{"formula": "L1₂-ordered Pt3Ag", "xc": "RPBE", "remark": "not checked against measurements", "combined area of the spin-up and spin-down Fermi surfaces [Å⁻²]": 43.1, "average Fermi velocity [×10⁵ m/s]": 5.54, "density of states at the Fermi level [states/(eV atom)]": 0.986}
{"formula": "fluorite-type purple gold", "xc": "r2SCAN", "remark": "not checked against measurements", "combined area of the spin-up and spin-down Fermi surfaces [Å⁻²]": 30.0, "average Fermi velocity [×10⁵ m/s]": 12.4, "density of states at the Fermi level [states/(eV atom)]": 0.293}
{"formula": "YNi2Si2", "sg": "I4/mmm, #139", "xc": "r²SCAN with spin–orbit coupling", "remark": "not checked against measurements", "combined area of the spin-up and spin-down Fermi surfaces [Å⁻²]": 29.4, "average Fermi velocity [×10⁵ m/s]": 5.41, "density of states at the Fermi level [states/(eV atom)]": 0.626}
{"formula": "SrAu5", "sg": "P6/mmm, #191", "xc": "r²SCAN with spin–orbit coupling", "remark": "not checked against measurements", "combined area of the spin-up and spin-down Fermi surfaces [Å⁻²]": 21.0, "average Fermi velocity [×10⁵ m/s]": 9.05, "density of states at the Fermi level [states/(eV atom)]": 0.344}
{"formula": "LiIr", "sg": "P-6m2, #187", "xc": "TASK", "remark": "not checked against measurements", "combined area of the spin-up and spin-down Fermi surfaces [Å⁻²]": 38.1, "average Fermi velocity [×10⁵ m/s]": 9.04, "density of states at the Fermi level [states/(eV atom)]": 0.541}
{"formula": "L10 MgIn", "xc": "PBEsol", "remark": "not checked against measurements", "combined area of the spin-up and spin-down Fermi surfaces [Å⁻²]": 39.6, "average Fermi velocity [×10⁵ m/s]": 14.7, "density of states at the Fermi level [states/(eV atom)]": 0.389}
{"formula": "Ni2Si", "sg": "Pnma", "xc": "LAK", "remark": "not checked against measurements", "combined area of the spin-up and spin-down Fermi surfaces [Å⁻²]": 26.2, "average Fermi velocity [×10⁵ m/s]": 4.54, "density of states at the Fermi level [states/(eV atom)]": 0.495}
{"formula": "HfMo2", "sg": "Fd-3m", "xc": "r²SCAN with spin–orbit coupling", "remark": "not checked against measurements", "combined area of the spin-up and spin-down Fermi surfaces [Å⁻²]": 25.1, "average Fermi velocity [×10⁵ m/s]": 6.48, "density of states at the Fermi level [states/(eV atom)]": 0.472}
{"formula": "PtCu3", "sg": "Pm-3m", "xc": "r²SCAN with spin–orbit coupling", "remark": "not checked against measurements", "combined area of the spin-up and spin-down Fermi surfaces [Å⁻²]": 34.4, "average Fermi velocity [×10⁵ m/s]": 7.61, "density of states at the Fermi level [states/(eV atom)]": 0.458}
{"formula": "hexagonal close-packed osmium", "xc": "PBEsol", "remark": "not checked against measurements", "combined area of the spin-up and spin-down Fermi surfaces [Å⁻²]": 55.4, "average Fermi velocity [×10⁵ m/s]": 8.28, "density of states at the Fermi level [states/(eV atom)]": 0.588}
{"formula": "WRh3", "sg": "P63/mmc, #194", "xc": "RPBE", "remark": "not checked against measurements", "combined area of the spin-up and spin-down Fermi surfaces [Å⁻²]": 29.3, "average Fermi velocity [×10⁵ m/s]": 3.95, "density of states at the Fermi level [states/(eV atom)]": 0.848}
{"formula": "Re2C", "sg": "P63/mmc", "xc": "LAK", "remark": "not checked against measurements", "combined area of the spin-up and spin-down Fermi surfaces [Å⁻²]": 27.4, "average Fermi velocity [×10⁵ m/s]": 8.76, "density of states at the Fermi level [states/(eV atom)]": 0.224}
{"formula": "W5Si3", "sg": "I4/mcm", "xc": "r²SCAN with spin–orbit coupling", "remark": "not checked against measurements", "combined area of the spin-up and spin-down Fermi surfaces [Å⁻²]": 18.1, "average Fermi velocity [×10⁵ m/s]": 3.82, "density of states at the Fermi level [states/(eV atom)]": 0.477}
{"formula": "AlB2-type MgB2", "sg": "P6/mmm", "xc": "r²SCAN (VASP)", "remark": "not checked against measurements", "combined area of the spin-up and spin-down Fermi surfaces [Å⁻²]": 32.8, "average Fermi velocity [×10⁵ m/s]": 9.56, "density of states at the Fermi level [states/(eV atom)]": 0.218}
{"formula": "Li2MgIn", "sg": "Fm-3m, #225", "xc": "RPBE", "remark": "not checked against measurements", "combined area of the spin-up and spin-down Fermi surfaces [Å⁻²]": 26.4, "average Fermi velocity [×10⁵ m/s]": 10.0, "density of states at the Fermi level [states/(eV atom)]": 0.329}
{"formula": "Re3N", "sg": "P-6m2, #187", "xc": "r2SCAN", "remark": "not checked against measurements", "combined area of the spin-up and spin-down Fermi surfaces [Å⁻²]": 36.0, "average Fermi velocity [×10⁵ m/s]": 6.78, "density of states at the Fermi level [states/(eV atom)]": 0.415}
{"formula": "B2 PdAl", "sg": "Pm-3m, #221", "xc": "RPBE", "remark": "not checked against measurements", "combined area of the spin-up and spin-down Fermi surfaces [Å⁻²]": 36.9, "average Fermi velocity [×10⁵ m/s]": 10.7, "density of states at the Fermi level [states/(eV atom)]": 0.323}
{"formula": "Ta2N", "sg": "P-3m1", "xc": "r2SCAN", "remark": "not checked against measurements", "combined area of the spin-up and spin-down Fermi surfaces [Å⁻²]": 31.6, "average Fermi velocity [×10⁵ m/s]": 7.94, "density of states at the Fermi level [states/(eV atom)]": 0.374}
{"formula": "Ti2InC MAX phase", "xc": "LAK", "remark": "not checked against measurements", "combined area of the spin-up and spin-down Fermi surfaces [Å⁻²]": 15.6, "average Fermi velocity [×10⁵ m/s]": 5.55, "density of states at the Fermi level [states/(eV atom)]": 0.270}
{"formula": "φ-AgIn2", "sg": "I4/mcm, #140", "xc": "LAK", "remark": "not checked against measurements", "combined area of the spin-up and spin-down Fermi surfaces [Å⁻²]": 32.1, "average Fermi velocity [×10⁵ m/s]": 13.5, "density of states at the Fermi level [states/(eV atom)]": 0.358}
{"formula": "B2 PdIn", "xc": "LAK", "remark": "not checked against measurements", "combined area of the spin-up and spin-down Fermi surfaces [Å⁻²]": 33.5, "average Fermi velocity [×10⁵ m/s]": 12.2, "density of states at the Fermi level [states/(eV atom)]": 0.295}
{"formula": "OsAl", "sg": "Pm-3m, #221", "xc": "HSE06", "remark": "not checked against measurements", "combined area of the spin-up and spin-down Fermi surfaces [Å⁻²]": 54.4, "average Fermi velocity [×10⁵ m/s]": 9.38, "density of states at the Fermi level [states/(eV atom)]": 0.557}
{"formula": "rock-salt yttrium monosulphide", "xc": "LAK", "remark": "not checked against measurements", "combined area of the spin-up and spin-down Fermi surfaces [Å⁻²]": 30.6, "average Fermi velocity [×10⁵ m/s]": 9.67, "density of states at the Fermi level [states/(eV atom)]": 0.450}
{"formula": "A15 triniobium aluminide", "sg": "Pm-3n, #223", "xc": "r2SCAN", "remark": "not checked against measurements; the lattice has imaginary phonons at 295 K in one or more functionals", "combined area of the spin-up and spin-down Fermi surfaces [Å⁻²]": 40.5, "average Fermi velocity [×10⁵ m/s]": 3.03, "density of states at the Fermi level [states/(eV atom)]": 1.70}
{"formula": "zirconium disilicide", "sg": "Cmcm, #63", "xc": "PBEsol", "remark": "not checked against measurements", "combined area of the spin-up and spin-down Fermi surfaces [Å⁻²]": 12.4, "average Fermi velocity [×10⁵ m/s]": 6.53, "density of states at the Fermi level [states/(eV atom)]": 0.209}
{"formula": "CrB-type calcium monosilicide", "xc": "PBEsol", "remark": "not checked against measurements", "combined area of the spin-up and spin-down Fermi surfaces [Å⁻²]": 12.5, "average Fermi velocity [×10⁵ m/s]": 4.49, "density of states at the Fermi level [states/(eV atom)]": 0.463}
{"formula": "CaAg2Ge2", "sg": "I4/mmm, #139", "xc": "r2SCAN", "remark": "not checked against measurements", "combined area of the spin-up and spin-down Fermi surfaces [Å⁻²]": 19.5, "average Fermi velocity [×10⁵ m/s]": 9.35, "density of states at the Fermi level [states/(eV atom)]": 0.268}
{"formula": "tetragonal YC2", "sg": "I4/mmm", "xc": "PBEsol", "remark": "not checked against measurements", "combined area of the spin-up and spin-down Fermi surfaces [Å⁻²]": 30.0, "average Fermi velocity [×10⁵ m/s]": 10.4, "density of states at the Fermi level [states/(eV atom)]": 0.252}
{"formula": "LiIrAl2", "sg": "Fm-3m", "xc": "r2SCAN", "remark": "not checked against measurements", "combined area of the spin-up and spin-down Fermi surfaces [Å⁻²]": 36.2, "average Fermi velocity [×10⁵ m/s]": 9.07, "density of states at the Fermi level [states/(eV atom)]": 0.370}
{"formula": "Sc2RuIn", "sg": "P4/mmm", "xc": "PBEsol", "remark": "not checked against measurements", "combined area of the spin-up and spin-down Fermi surfaces [Å⁻²]": 18.1, "average Fermi velocity [×10⁵ m/s]": 6.37, "density of states at the Fermi level [states/(eV atom)]": 0.348}
{"formula": "Au2Be", "sg": "I4/mmm, #139", "xc": "r²SCAN with spin–orbit coupling", "remark": "not checked against measurements", "combined area of the spin-up and spin-down Fermi surfaces [Å⁻²]": 33.5, "average Fermi velocity [×10⁵ m/s]": 12.7, "density of states at the Fermi level [states/(eV atom)]": 0.246}
{"formula": "ScNi2Ga", "sg": "Fm-3m, #225", "xc": "HSE06", "remark": "not checked against measurements; this method has a lower state, which isn't used", "combined area of the spin-up and spin-down Fermi surfaces [Å⁻²]": 35.7, "average Fermi velocity [×10⁵ m/s]": 6.83, "density of states at the Fermi level [states/(eV atom)]": 0.442}